Calculated properties

Crystal  Space group  Functional  Result
GeSi2Te5  Cmcm  r²SCAN+rVV10  net moment 0.00 μB/atom
Co₃IrPt₂  P4/mmm  DFT-r2SCAN  net moment 1.33 μB/atom
CaPt₃P₂F₂  C2/m  PET-MAD, harmonic, on a structure that the potential relaxed and DFT didn't  lowest optical phonon at Γ (negative if imaginary) by a learned potential 7 cm⁻¹; highest phonon at Γ without the LO shift by a learned potential 450 cm⁻¹; lowest phonon among the waves that double the cell (negative if imaginary) by a learned potential -32 cm⁻¹; most imaginary phonon (negative, or 0 if there is none) by a learned potential -32 cm⁻¹; top of the phonon spectrum by a learned potential 466 cm⁻¹
Cu₄HfO₄  P2₁/c  DFT-r2SCAN  energy of formation -1.55 eV/atom
Mg₃Te₂Se  Cc  r²SCAN+rVV10  net moment 0.00 μB/atom
TaVGe2  P21/m  DFT-r2SCAN  energy of formation -0.11 eV/atom
ordered KBa₃CrZr₀.₅Ti₀.₅Ru₂O₁₂  C2/m  DFT-HSE06  computed least direct gap 2.10 eV
ScNbOSe₃  R-3m  r²SCAN+rVV10  energy of formation -1.67 eV/atom